Relaxed structures from a DFT study of interstitial Cl at the 1/2⟨111⟩ edge dislocation in Nb (Im-3m)

They can include metastable forms and reference structures, such as a clean host or a free molecule. Learned potentials proposed many of the starting structures, and made any amorphous part.

The defect in the dipole's cell (ClNb414), relaxed in PBEsol with the first 229 atoms held:
415
Lattice="32.6508 0 0 0.5205 27.8185 -2.6723 0 0 8.0168" pbc="T T T"
Nb 3.41 17.716 -1.375
Nb 6.192 17.789 -1.361
Nb 11.879 22.409 -1.353
Nb 11.954 26.943 -1.353
Nb 9.033 27.004 -1.351
Nb 8.995 17.804 -1.336
Nb 11.789 17.762 -1.32
Nb 3.279 22.367 -1.34
Nb 6.155 22.422 -1.344
Nb 9.017 22.437 -1.348
Nb 3.171 26.859 -1.346
Nb 6.121 26.969 -1.348
Nb 3.302 5.685 -0.053
Nb 6.39 5.885 -0.086
Nb 0.581 1.146 -0.026
Nb 15.481 1.141 0.003
Nb 3.584 1.307 -0.032
Nb 12.477 1.31 0.004
Nb 6.557 1.438 -0.029
Nb 9.505 1.443 -0.002
Nb 21.5 5.403 -0.008
Nb 24.36 5.384 -0.013
Nb 27.224 5.407 -0.016
Nb 18.624 5.462 0.002
Nb 30.104 5.469 -0.021
Nb 0.351 5.561 -0.037
Nb 15.724 5.557 0.021
Nb 12.765 5.692 0.037
Nb 18.805 10.137 -0.041
Nb 29.946 10.129 0.016
Nb 16.091 10.279 -0.03
Nb 32.67 10.267 0.012
Nb 2.693 10.448 0
Nb 13.425 10.468 -0.014
Nb 5.356 10.669 -0.003
Nb 10.761 10.688 -0.009
Nb 8.059 10.792 -0.005
Nb 2.559 15.285 -0.034
Nb 13.566 15.306 0.016
Nb 5.293 15.411 -0.029
Nb 10.831 15.423 0.014
Nb 8.061 15.461 -0.008
Nb 5.227 20.105 -0.019
Nb 8.063 20.132 -0.009
Nb 10.899 20.116 -0.001
Nb 5.172 24.683 -0.001
Nb 8.065 24.728 -0.011
Nb 10.952 24.707 -0.021
Nb 9.659 5.895 0.06
Nb 4.67 8.166 1.25
Nb 7.227 8.385 1.241
Nb 17.57 3.249 1.349
Nb 29.187 3.184 1.31
Nb 32.135 3.3 1.299
Nb 2.482 3.455 1.286
Nb 5.515 3.633 1.29
Nb 8.533 3.694 1.328
Nb 20.587 7.726 1.312
Nb 23.418 7.691 1.316
Nb 26.255 7.699 1.328
Nb 29.085 7.746 1.334
Nb 17.778 7.8 1.318
Nb 31.895 7.833 1.331
Nb 15.009 7.916 1.344
Nb 2.006 7.959 1.305
Nb 1.711 12.812 1.332
Nb 15.299 12.77 1.318
Nb 4.395 12.996 1.317
Nb 12.624 12.958 1.338
Nb 7.131 13.103 1.322
Nb 9.905 13.091 1.343
Nb 4.333 17.747 1.3
Nb 7.125 17.8 1.319
Nb 9.928 17.796 1.343
Nb 4.239 22.39 1.33
Nb 7.11 22.431 1.327
Nb 9.97 22.432 1.323
Nb 12.837 22.391 1.317
Nb 4.16 26.903 1.324
Nb 12.938 26.906 1.319
Nb 7.095 26.991 1.324
Nb 10.002 26.994 1.32
Nb 14.587 3.4 1.363
Nb 11.556 3.588 1.361
Nb 12.324 8.103 1.392
Nb 9.76 8.363 1.449
Nb 12.713 17.734 1.354
Nb 1.583 1.199 2.643
Nb 4.579 1.356 2.639
Nb 7.54 1.46 2.65
Nb 31.067 5.497 2.647
Nb 1.327 5.598 2.631
Nb 4.307 5.744 2.611
Nb 7.445 5.911 2.619
Nb 19.723 10.1 2.63
Nb 16.988 10.227 2.637
Nb 3.465 15.334 2.638
Nb 6.213 15.436 2.649
Nb 3.344 20.066 2.65
Nb 11.918 24.685 2.648
Nb 13.477 1.254 2.675
Nb 10.491 1.409 2.674
Nb 19.585 5.438 2.669
Nb 22.454 5.392 2.662
Nb 25.314 5.388 2.658
Nb 28.182 5.424 2.655
Nb 16.697 5.521 2.687
Nb 13.761 5.641 2.702
Nb 10.708 5.841 2.738
Nb 28.101 10.064 2.683
Nb 30.86 10.171 2.688
Nb 0.913 10.322 2.68
Nb 14.311 10.4 2.653
Nb 3.578 10.52 2.668
Nb 11.655 10.622 2.663
Nb 6.257 10.727 2.669
Nb 8.96 10.781 2.669
Nb 14.467 15.253 2.684
Nb 11.748 15.392 2.689
Nb 8.987 15.458 2.673
Nb 6.172 20.118 2.656
Nb 9.008 20.131 2.667
Nb 11.842 20.102 2.672
Nb 3.228 24.626 2.676
Nb 6.139 24.705 2.668
Nb 9.026 24.729 2.659
Nb 5.519 8.267 3.889
Nb 18.552 3.208 4.018
Nb 30.165 3.218 3.98
Nb 0.478 3.348 3.967
Nb 15.587 3.345 4.031
Nb 3.492 3.516 3.958
Nb 12.568 3.525 4.036
Nb 6.523 3.672 3.973
Nb 9.539 3.677 4.014
Nb 21.529 7.71 3.985
Nb 24.364 7.689 3.992
Nb 27.2 7.711 4.003
Nb 18.711 7.77 3.987
Nb 30.025 7.771 4.008
Nb 0.172 7.871 3.996
Nb 15.926 7.873 4.006
Nb 2.905 8.016 3.965
Nb 13.208 8.029 4.043
Nb 8.07 8.384 3.988
Nb 16.19 12.708 3.986
Nb 32.579 12.689 4.011
Nb 2.602 12.876 4
Nb 13.518 12.897 4.004
Nb 5.299 13.046 3.986
Nb 8.057 13.111 4.001
Nb 10.819 13.059 4.019
Nb 5.261 17.772 3.977
Nb 8.06 17.805 4
Nb 10.86 17.782 4.021
Nb 5.198 22.408 4.001
Nb 8.063 22.436 3.999
Nb 10.923 22.423 3.994
Nb 2.176 26.812 4.002
Nb 5.144 26.94 3.997
Nb 13.928 26.86 3.991
Nb 8.065 27.003 3.995
Nb 10.976 26.972 3.992
Nb 10.613 8.295 4.126
Nb 32.231 1.093 5.322
Nb 14.479 1.197 5.348
Nb 2.585 1.254 5.315
Nb 5.571 1.402 5.312
Nb 11.483 1.362 5.349
Nb 8.523 1.462 5.334
Nb 20.543 5.418 5.339
Nb 23.407 5.386 5.333
Nb 26.268 5.395 5.329
Nb 29.142 5.445 5.326
Nb 32.032 5.528 5.313
Nb 2.31 5.639 5.299
Nb 5.342 5.82 5.266
Nb 20.645 10.069 5.304
Nb 17.893 10.18 5.306
Nb 15.199 10.337 5.321
Nb 1.804 10.383 5.349
Nb 12.541 10.544 5.335
Nb 4.464 10.599 5.34
Nb 9.86 10.743 5.339
Nb 7.158 10.771 5.339
Nb 1.658 15.23 5.313
Nb 4.376 15.377 5.312
Nb 7.136 15.454 5.328
Nb 4.285 20.088 5.324
Nb 7.117 20.128 5.332
Nb 9.954 20.126 5.343
Nb 12.782 20.083 5.344
Nb 4.203 24.656 5.346
Nb 7.102 24.72 5.337
Nb 9.988 24.722 5.328
Nb 12.888 24.658 5.317
Nb 17.661 5.49 5.352
Nb 14.746 5.596 5.37
Nb 11.752 5.76 5.393
Nb 8.58 5.912 5.356
Nb 29.026 10.093 5.359
Nb 31.768 10.217 5.36
Nb 9.91 15.445 5.353
Nb 12.66 15.353 5.362
Nb 31.147 3.257 6.648
Nb 1.477 3.4 6.634
Nb 4.504 3.579 6.631
Nb 3.794 8.084 6.621
Nb 6.368 8.347 6.551
Nb 16.581 3.294 6.699
Nb 13.58 3.459 6.709
Nb 10.547 3.64 6.699
Nb 7.53 3.692 6.659
Nb 19.647 7.746 6.658
Nb 22.473 7.699 6.658
Nb 25.31 7.691 6.669
Nb 28.143 7.726 6.677
Nb 16.848 7.834 6.669
Nb 30.961 7.8 6.679
Nb 1.093 7.912 6.66
Nb 14.101 7.968 6.701
Nb 8.903 8.386 6.742
Nb 0.82 12.751 6.68
Nb 14.409 12.833 6.669
Nb 3.497 12.938 6.667
Nb 11.725 13.014 6.689
Nb 6.211 13.083 6.66
Nb 8.982 13.107 6.681
Nb 11.458 8.194 6.768
Nb 25.307 17.025 -1.376
Nb 27.995 17.202 -1.383
Nb 30.652 17.406 -1.383
Nb 0.683 17.581 -1.386
Nb 20.915 26.49 -1.355
Nb 17.908 26.66 -1.355
Nb 14.911 26.817 -1.354
Nb 22.562 17.047 -1.312
Nb 19.888 17.294 -1.322
Nb 17.236 17.492 -1.314
Nb 14.539 17.652 -1.315
Nb 23.762 21.933 -1.318
Nb 27.154 22.007 -1.309
Nb 20.556 22.093 -1.324
Nb 17.611 22.242 -1.332
Nb 30.167 22.175 -1.33
Nb 14.74 22.341 -1.347
Nb 33.063 22.283 -1.345
Nb 23.89 26.37 -1.348
Nb 26.834 26.412 -1.327
Nb 29.834 26.567 -1.329
Nb 32.839 26.721 -1.338
Nb 21.841 19.585 -0.051
Nb 24.35 0.816 -0.008
Nb 21.442 0.858 -0.008
Nb 27.267 0.876 -0.01
Nb 18.483 0.986 -0.005
Nb 30.234 1.002 -0.016
Nb 21.571 10.04 -0.04
Nb 24.37 10.009 -0.019
Nb 27.171 10.036 0.007
Nb 24.375 14.682 -0.021
Nb 21.62 14.774 -0.031
Nb 27.14 14.756 -0.009
Nb 18.921 14.94 -0.013
Nb 29.849 14.915 -0.02
Nb 16.252 15.13 0.006
Nb 32.522 15.105 -0.031
Nb 24.405 19.385 -0.039
Nb 26.964 19.538 0.015
Nb 19.206 19.806 0.001
Nb 29.575 19.772 -0.03
Nb 32.292 19.925 -0.04
Nb 2.417 20.035 -0.03
Nb 16.48 19.951 0.014
Nb 13.708 20.055 0.006
Nb 22.848 24.149 0.005
Nb 25.889 24.132 -0.025
Nb 19.783 24.344 -0.028
Nb 28.96 24.304 0.008
Nb 16.783 24.514 -0.026
Nb 31.969 24.474 0.003
Nb 2.263 24.596 0.003
Nb 13.849 24.632 -0.026
Nb 20.504 3.147 1.341
Nb 23.396 3.096 1.329
Nb 26.278 3.112 1.318
Nb 20.688 12.436 1.293
Nb 23.444 12.351 1.307
Nb 26.224 12.363 1.335
Nb 28.976 12.466 1.345
Nb 17.976 12.585 1.303
Nb 31.687 12.624 1.34
Nb 23.462 17.028 1.328
Nb 26.209 17.018 1.269
Nb 20.782 17.233 1.342
Nb 28.892 17.258 1.286
Nb 31.545 17.463 1.285
Nb 1.587 17.629 1.29
Nb 24.892 21.918 1.277
Nb 21.569 22.039 1.292
Nb 28.18 22.054 1.301
Nb 18.584 22.205 1.307
Nb 31.145 22.21 1.305
Nb 1.371 22.313 1.322
Nb 15.697 22.313 1.32
Nb 21.923 26.435 1.315
Nb 24.871 26.36 1.334
Nb 27.84 26.461 1.34
Nb 18.916 26.606 1.314
Nb 30.841 26.618 1.336
Nb 1.189 26.77 1.331
Nb 15.91 26.767 1.317
Nb 18.126 17.434 1.351
Nb 15.445 17.606 1.359
Nb 22.501 10.024 2.637
Nb 22.528 14.716 2.64
Nb 30.742 14.973 2.647
Nb 0.764 15.166 2.641
Nb 25.33 19.247 2.617
Nb 22.693 19.496 2.591
Nb 20.096 19.74 2.646
Nb 30.484 19.818 2.633
Nb 0.562 19.966 2.636
Nb 26.95 24.203 2.649
Nb 20.776 24.302 2.628
Nb 17.779 24.474 2.637
Nb 14.828 24.595 2.647
Nb 22.416 0.833 2.666
Nb 25.32 0.823 2.667
Nb 19.475 0.942 2.668
Nb 28.25 0.915 2.662
Nb 31.231 1.05 2.652
Nb 16.482 1.094 2.674
Nb 25.305 10.01 2.663
Nb 25.301 14.68 2.658
Nb 28.055 14.79 2.662
Nb 19.819 14.877 2.654
Nb 17.146 15.067 2.672
Nb 27.869 19.588 2.675
Nb 17.402 19.907 2.677
Nb 14.641 20.026 2.681
Nb 23.853 24.145 2.66
Nb 29.974 24.377 2.665
Nb 32.944 24.521 2.67
Cl 24.378 21.065 3.931
Nb 21.471 3.123 4.009
Nb 24.356 3.095 3.997
Nb 27.243 3.132 3.987
Nb 24.374 12.345 3.988
Nb 21.602 12.396 3.968
Nb 27.148 12.386 4.011
Nb 18.875 12.53 3.971
Nb 29.885 12.513 4.017
Nb 24.384 16.969 3.986
Nb 21.661 17.141 4.003
Nb 27.111 17.115 3.974
Nb 29.776 17.327 3.967
Nb 19.003 17.358 4.018
Nb 16.343 17.549 4.03
Nb 32.436 17.521 3.96
Nb 2.499 17.673 3.965
Nb 13.625 17.694 4.029
Nb 22.23 21.995 4.015
Nb 26.538 21.974 3.978
Nb 29.288 22.117 3.997
Nb 19.469 22.15 3.995
Nb 2.323 22.341 3.999
Nb 16.659 22.281 3.998
Nb 32.099 22.251 3.993
Nb 13.789 22.367 3.993
Nb 22.91 26.378 3.98
Nb 25.852 26.361 4.024
Nb 28.839 26.52 4.014
Nb 19.914 26.553 3.987
Nb 16.909 26.718 3.989
Nb 31.841 26.674 4.009
Nb 23.388 0.818 5.34
Nb 26.291 0.841 5.338
Nb 20.462 0.898 5.34
Nb 17.482 1.041 5.345
Nb 29.237 0.952 5.335
Nb 23.435 10.012 5.316
Nb 26.24 10.021 5.345
Nb 23.455 14.69 5.316
Nb 26.23 14.707 5.336
Nb 20.711 14.814 5.317
Nb 28.949 14.856 5.329
Nb 18.03 14.998 5.34
Nb 31.627 15.042 5.318
Nb 23.466 19.271 5.335
Nb 20.923 19.634 5.317
Nb 28.679 19.709 5.341
Nb 31.371 19.88 5.313
Nb 1.482 20.003 5.31
Nb 24.892 24.138 5.342
Nb 21.793 24.231 5.346
Nb 18.771 24.415 5.327
Nb 1.279 24.557 5.346
Nb 15.809 24.559 5.322
Nb 15.36 15.191 5.353
Nb 26.088 19.485 5.369
Nb 18.295 19.851 5.357
Nb 15.561 19.992 5.356
Nb 27.968 24.272 5.371
Nb 30.968 24.436 5.358
Nb 22.525 12.371 6.643
Nb 19.781 12.481 6.64
Nb 22.435 3.104 6.676
Nb 25.316 3.098 6.666
Nb 19.533 3.176 6.687
Nb 28.211 3.158 6.657
Nb 25.302 12.349 6.67
Nb 28.063 12.425 6.688
Nb 17.08 12.643 6.653
Nb 30.786 12.569 6.688

The defect in the perfect supercell (ClNb216), relaxed in PBEsol with the first 30 atoms held:
217
Lattice="22.6749 0 0 11.3375 20.8283 4.0084 0 0 8.0168" pbc="T T T"
Nb 14.172 0 0
Nb 13.227 2.314 1.336
Nb 13.227 6.943 1.336
Nb 12.282 0 2.672
Nb 12.282 13.886 2.672
Nb 15.117 13.886 2.672
Nb 14.172 11.571 4.008
Nb 19.841 16.2 4.008
Nb 31.178 16.2 4.008
Nb 13.227 0 5.345
Nb 13.227 4.629 5.345
Nb 13.227 9.257 5.345
Nb 10.393 13.886 5.345
Nb 13.227 13.886 5.345
Nb 16.061 13.886 5.345
Nb 21.73 18.514 5.345
Nb 24.565 18.514 5.345
Nb 27.399 18.514 5.345
Nb 12.282 11.571 6.681
Nb 17.951 16.2 6.681
Nb 29.288 16.2 6.681
Nb 11.338 13.886 8.017
Nb 14.172 13.886 8.017
Nb 22.675 18.514 8.017
Nb 25.509 18.514 8.017
Nb 13.227 11.571 9.353
Nb 18.896 16.2 9.353
Nb 30.233 16.2 9.353
Nb 23.62 18.514 10.689
Nb 26.454 18.514 10.689
Nb 10.406 2.311 1.334
Nb 16.051 2.308 1.335
Nb 18.875 2.304 1.342
Nb 16.049 6.936 1.339
Nb 18.867 6.941 1.345
Nb 7.569 6.955 1.34
Nb 1.886 2.18 1.408
Nb 4.832 2.184 1.407
Nb 7.621 2.281 1.351
Nb 21.697 2.279 1.359
Nb 4.754 6.928 1.352
Nb 24.576 6.985 1.382
Nb 20.731 9.293 2.631
Nb 20.767 0 2.678
Nb 6.66 4.613 2.694
Nb 9.466 4.636 2.677
Nb 12.286 4.631 2.671
Nb 15.106 4.623 2.67
Nb 17.932 4.614 2.675
Nb 20.771 4.617 2.667
Nb 23.622 4.597 2.664
Nb 6.626 9.258 2.66
Nb 9.457 9.264 2.672
Nb 12.286 9.259 2.673
Nb 15.102 9.258 2.672
Nb 17.908 9.267 2.668
Nb 23.6 9.325 2.652
Nb 26.461 9.255 2.651
Nb 3.843 4.58 2.798
Nb 22.611 6.991 3.88
Nb 2.854 2.247 4.028
Nb 5.723 2.278 4.048
Nb 8.546 2.304 4.013
Nb 11.353 2.314 4.008
Nb 14.169 2.313 4.008
Nb 16.997 2.308 4.008
Nb 19.828 2.314 4.019
Nb 22.668 2.317 4.029
Nb 11.348 6.948 4.011
Nb 14.168 6.94 4.01
Nb 16.989 6.936 4.003
Nb 5.683 6.954 4.013
Nb 8.522 6.958 4.005
Nb 19.794 6.958 3.985
Nb 25.507 6.974 4.015
Nb 8.514 11.575 4.007
Nb 11.343 11.576 4.008
Nb 16.986 11.587 4.001
Nb 19.815 11.601 3.988
Nb 22.664 11.634 3.967
Nb 25.524 11.597 3.992
Nb 28.362 11.571 4.002
Nb 11.33 16.194 4.01
Nb 14.164 16.189 4.011
Nb 17.004 16.189 4.011
Nb 22.68 16.209 4.004
Nb 25.517 16.206 4.006
Nb 28.348 16.199 4.009
Nb 14.177 20.764 4.034
Nb 17.047 20.759 4.027
Nb 19.874 20.804 4.011
Nb 22.687 20.822 4.009
Nb 28.336 20.822 4.009
Nb 31.161 20.822 4.009
Nb 33.993 20.811 4.009
Nb 7.587 4.631 5.335
Nb 10.405 4.636 5.341
Nb 16.056 4.619 5.344
Nb 18.886 4.616 5.34
Nb 21.701 4.643 5.327
Nb 24.554 4.587 5.298
Nb 7.579 9.268 5.338
Nb 10.403 9.264 5.346
Nb 16.048 9.261 5.347
Nb 18.833 9.29 5.329
Nb 27.433 9.293 5.32
Nb 21.622 9.387 5.273
Nb 24.569 9.392 5.272
Nb 7.565 13.889 5.343
Nb 18.885 13.904 5.331
Nb 21.727 13.923 5.327
Nb 24.576 13.911 5.34
Nb 27.412 13.89 5.341
Nb 10.379 18.51 5.348
Nb 13.216 18.489 5.348
Nb 30.226 18.51 5.346
Nb 21.713 0.002 5.353
Nb 4.763 4.598 5.363
Nb 16.064 18.477 5.362
Nb 18.907 18.496 5.358
Nb 23.268 7.368 6.433
Nb 3.845 2.171 6.667
Nb 6.668 2.272 6.686
Nb 9.472 2.305 6.673
Nb 12.287 2.314 6.679
Nb 15.109 2.311 6.68
Nb 17.94 2.301 6.679
Nb 20.775 2.32 6.695
Nb 23.617 2.275 6.704
Nb 12.285 6.945 6.683
Nb 15.109 6.936 6.684
Nb 17.922 6.947 6.676
Nb 3.836 6.983 6.656
Nb 6.658 6.96 6.669
Nb 9.455 6.955 6.678
Nb 20.64 6.977 6.658
Nb 6.63 11.578 6.679
Nb 9.456 11.578 6.681
Nb 15.105 11.578 6.68
Nb 17.918 11.596 6.678
Nb 20.745 11.641 6.661
Nb 23.614 11.635 6.654
Nb 26.474 11.589 6.679
Nb 9.444 16.201 6.68
Nb 12.275 16.194 6.683
Nb 15.112 16.191 6.685
Nb 20.787 16.21 6.678
Nb 23.627 16.211 6.678
Nb 26.462 16.206 6.679
Nb 12.268 20.803 6.697
Nb 15.128 20.765 6.721
Nb 17.977 20.799 6.701
Nb 20.805 20.813 6.688
Nb 26.448 20.824 6.682
Nb 29.277 20.824 6.682
Cl 24.564 5.787 7.349
Nb 5.814 4.594 8.038
Nb 8.533 4.625 8.021
Nb 11.345 4.636 8.014
Nb 14.169 4.626 8.015
Nb 16.999 4.616 8.02
Nb 19.796 4.611 8.028
Nb 22.619 4.588 8.041
Nb 5.679 9.252 8.002
Nb 8.514 9.271 8.018
Nb 11.345 9.261 8.018
Nb 14.167 9.257 8.018
Nb 16.982 9.266 8.025
Nb 19.786 9.299 8.011
Nb 25.512 9.297 7.993
Nb 22.61 9.4 8.03
Nb 8.506 13.888 8.017
Nb 16.997 13.896 8.015
Nb 19.835 13.903 8.001
Nb 22.687 13.913 7.998
Nb 25.529 13.903 8.014
Nb 28.354 13.89 8.017
Nb 11.324 18.508 8.021
Nb 14.162 18.5 8.027
Nb 17.013 18.491 8.034
Nb 19.849 18.506 8.025
Nb 28.34 18.511 8.018
Nb 31.172 18.513 8.018
Nb 3.186 4.204 8.262
Nb 21.691 6.974 9.333
Nb 18.862 11.592 9.342
Nb 21.712 11.62 9.322
Nb 24.584 11.593 9.329
Nb 27.416 11.57 9.344
Nb 21.738 16.203 9.349
Nb 10.398 6.952 9.353
Nb 7.567 11.576 9.351
Nb 10.397 11.576 9.353
Nb 16.042 11.58 9.351
Nb 10.385 16.198 9.351
Nb 13.218 16.194 9.354
Nb 16.054 16.197 9.357
Nb 24.573 16.206 9.352
Nb 27.406 16.202 9.354
Nb 13.208 20.807 9.377
Nb 16.08 20.78 9.383
Nb 18.93 20.807 9.364
Nb 21.749 20.82 9.355
Nb 27.394 20.824 9.353
Nb 30.224 20.823 9.354
Nb 9.451 13.889 10.688
Nb 17.943 13.893 10.681
Nb 20.779 13.909 10.672
Nb 23.63 13.899 10.678
Nb 26.468 13.892 10.685
Nb 29.295 13.887 10.688
Nb 12.263 18.497 10.691
Nb 15.104 18.487 10.707
Nb 17.956 18.497 10.704
Nb 20.795 18.504 10.691
Nb 29.286 18.512 10.689
Nb 32.112 18.51 10.689
